Calculations on monoclinic La$_{4}$IrPTe$_{2}$ (P2/m, monoclinic) with r²SCAN+rVV10 yield a ⟨V$_{Bader}$⟩(La) of 23.1 Å³, a ⟨V$_{Bader}$⟩(Ir) of 34.7 Å³, a ⟨V$_{Bader}$⟩(P) of 32.9 Å³ and a ⟨V$_{Bader}$⟩(Te) of 42.2 Å³.
Calculations on monoclinic SrMg$_{3}$Al$_{2}$ (C2/m, monoclinic) with r²SCAN yield a ⟨V$_{Bader}$⟩(Sr) of 22.5 Å³, a ⟨V$_{Bader}$⟩(Mg) of 10.2 Å³ and a ⟨V$_{Bader}$⟩(Al) of 50.2 Å³.
With r²SCAN+rVV10, we obtain for triclinic C$_{16}$H$_{16}$BeN$_{2}$O$_{3}$ (P$\bar{1}$, triclinic) a ⟨V$_{Bader}$⟩(N) of 13.0 Å³, a ⟨V$_{Bader}$⟩(H) of 5.9 Å³, a ⟨V$_{Bader}$⟩(Be) of 1.4 Å³, a ⟨V$_{Bader}$⟩(C) of 10.4 Å³ and a ⟨V$_{Bader}$⟩(O) of 17.3 Å³.
With r²SCAN+rVV10, we obtain for Ba$_2$LaS$_4$Sr (P2/m) a ⟨V$_{Bader}$⟩(Ba) of 27.5 Å³, a ⟨V$_{Bader}$⟩(Sr) of 19.0 Å³, a ⟨V$_{Bader}$⟩(La) of 22.7 Å³ and a ⟨V$_{Bader}$⟩(S) of 33.7 Å³.
Calculations on ordered Hf<sub>0.5</sub>Ti<sub>0.5</sub>CoIrZn (#115) with r²SCAN yield a ⟨V$_{Bader}$⟩(Hf) of 11.9 Å³, a ⟨V$_{Bader}$⟩(Ti) of 9.0 Å³, a ⟨V$_{Bader}$⟩(Co) of 13.1 Å³, a ⟨V$_{Bader}$⟩(Ir) of 21.1 Å³ and a ⟨V$_{Bader}$⟩(Zn) of 11.3 Å³.
With r²SCAN+U, we obtain for triclinic FePO$_{4}$ (P$\bar{1}$, triclinic) a ⟨V$_{Bader}$⟩(Fe) of 8.8 Å³, a ⟨V$_{Bader}$⟩(P) of 2.8 Å³ and a ⟨V$_{Bader}$⟩(O) of 15.8 Å³.
Calculations on tetragonal NiRh$_{3}$Ir$_{12}$ (P4/mmm, tetragonal) with r²SCAN yield a ⟨V$_{Bader}$⟩(Ni) of 9.5 Å³, a ⟨V$_{Bader}$⟩(Rh) of 12.6 Å³ and a ⟨V$_{Bader}$⟩(Ir) of 14.6 Å³.
With r²SCAN, we obtain for hexagonal CoNi$_{5}$ (P$\bar{6}$m2, hexagonal) a ⟨V$_{Bader}$⟩(Co) of 10.3 Å³ and a ⟨V$_{Bader}$⟩(Ni) of 10.6 Å³.
With r²SCAN+rVV10, we obtain for monoclinic Na$_{2}$Cr$_{2}$VTe$_{6}$ (C2/m, monoclinic) a ⟨V$_{Bader}$⟩(Na) of 10.2 Å³, a ⟨V$_{Bader}$⟩(Cr) of 12.1 Å³, a ⟨V$_{Bader}$⟩(V) of 11.9 Å³ and a ⟨V$_{Bader}$⟩(Te) of 40.5 Å³.
With r²SCAN+rVV10, we obtain for Li2Ba2BiP (P-6m2) a ⟨V$_{Bader}$⟩(Li) of 4.3 Å³, a ⟨V$_{Bader}$⟩(Ba) of 30.0 Å³, a ⟨V$_{Bader}$⟩(Bi) of 58.3 Å³ and a ⟨V$_{Bader}$⟩(P) of 47.8 Å³.
With r²SCAN, we obtain for tetragonal LaPd$_{2}$SnBi (P4/nmm, tetragonal) a ⟨V$_{Bader}$⟩(La) of 24.2 Å³, a ⟨V$_{Bader}$⟩(Pd) of 22.2 Å³, a ⟨V$_{Bader}$⟩(Sn) of 22.8 Å³ and a ⟨V$_{Bader}$⟩(Bi) of 26.6 Å³.
Calculations on rhombohedral BaZn$_{2}$(SeO$_{3}$)$_{2}$Cl$_{2}$ (R$\bar{3}$m, rhombohedral) with r²SCAN yield a ⟨V$_{Bader}$⟩(Ba) of 25.9 Å³, a ⟨V$_{Bader}$⟩(Zn) of 10.5 Å³, a ⟨V$_{Bader}$⟩(Se) of 14.8 Å³, a ⟨V$_{Bader}$⟩(Cl) of 26.5 Å³ and a ⟨V$_{Bader}$⟩(O) of 14.5 Å³.
Calculations on orthorhombic FrCuO (Cmcm, orthorhombic) with r²SCAN+rVV10 yield a ⟨V$_{Bader}$⟩(Fr) of 42.5 Å³, a ⟨V$_{Bader}$⟩(Cu) of 20.3 Å³ and a ⟨V$_{Bader}$⟩(O) of 15.6 Å³.
Calculations on Li3NiFe3O8 (R-3m) with r²SCAN+U yield a ⟨V$_{Bader}$⟩(Li) of 3.0 Å³, a ⟨V$_{Bader}$⟩(Ni) of 6.6 Å³, a ⟨V$_{Bader}$⟩(Fe) of 7.6 Å³ and a ⟨V$_{Bader}$⟩(O) of 13.0 Å³.
Calculations on TlCuPaSe3 (Cmcm) with r²SCAN+rVV10 yield a ⟨V$_{Bader}$⟩(Tl) of 29.7 Å³, a ⟨V$_{Bader}$⟩(Cu) of 14.4 Å³, a ⟨V$_{Bader}$⟩(Pa) of 20.9 Å³ and a ⟨V$_{Bader}$⟩(Se) of 30.9 Å³.
Calculations on hexagonal BBr$_{3}$ (P6$_{3}$/m, hexagonal) with r²SCAN+rVV10 yield a ⟨V$_{Bader}$⟩(B) of 5.1 Å³ and a ⟨V$_{Bader}$⟩(Br) of 37.8 Å³.
With r²SCAN, we obtain for Y6AuSe5 (C2/m) a ⟨V$_{Bader}$⟩(Y) of 16.0 Å³, a ⟨V$_{Bader}$⟩(Au) of 37.5 Å³ and a ⟨V$_{Bader}$⟩(Se) of 32.2 Å³.
With r²SCAN, we obtain for tetragonal CaAu$_{8}$Zn$_{4}$ (I4/mmm, tetragonal) a ⟨V$_{Bader}$⟩(Ca) of 13.2 Å³, a ⟨V$_{Bader}$⟩(Au) of 20.9 Å³ and a ⟨V$_{Bader}$⟩(Zn) of 11.6 Å³.
Calculations on tetragonal MgAg$_{4}$Ga$_{2}$ (I4/mmm, tetragonal) with r²SCAN yield a ⟨V$_{Bader}$⟩(Mg) of 7.7 Å³, a ⟨V$_{Bader}$⟩(Ag) of 21.4 Å³ and a ⟨V$_{Bader}$⟩(Ga) of 15.6 Å³.
Calculations on monoclinic CsKFeCl$_{4}$ (P2$_{1}$, monoclinic) with r²SCAN+U+rVV10 yield a ⟨V$_{Bader}$⟩(Cs) of 38.2 Å³, a ⟨V$_{Bader}$⟩(K) of 21.1 Å³, a ⟨V$_{Bader}$⟩(Fe) of 12.9 Å³ and a ⟨V$_{Bader}$⟩(Cl) of 34.0 Å³.
With r²SCAN, we obtain for orthorhombic Sc$_{2}$HfRh$_{3}$ (Cmmm, orthorhombic) a ⟨V$_{Bader}$⟩(Sc) of 10.2 Å³, a ⟨V$_{Bader}$⟩(Hf) of 13.1 Å³ and a ⟨V$_{Bader}$⟩(Rh) of 22.5 Å³.
Calculations on Ba3In2Al3 (P63/mmc) with r²SCAN yield a ⟨V$_{Bader}$⟩(Ba) of 30.3 Å³, a ⟨V$_{Bader}$⟩(In) of 40.7 Å³ and a ⟨V$_{Bader}$⟩(Al) of 25.1 Å³.
Calculations on orthorhombic Ce$_{2}$MnN$_{3}$ (Immm, orthorhombic) with r²SCAN yield a ⟨V$_{Bader}$⟩(Ce) of 16.8 Å³, a ⟨V$_{Bader}$⟩(Mn) of 11.4 Å³ and a ⟨V$_{Bader}$⟩(N) of 12.5 Å³.
Calculations on orthorhombic CaFe$_{2}$SiC (Cmcm, orthorhombic) with r²SCAN yield a ⟨V$_{Bader}$⟩(Ca) of 11.6 Å³, a ⟨V$_{Bader}$⟩(Fe) of 12.7 Å³, a ⟨V$_{Bader}$⟩(Si) of 16.9 Å³ and a ⟨V$_{Bader}$⟩(C) of 13.8 Å³.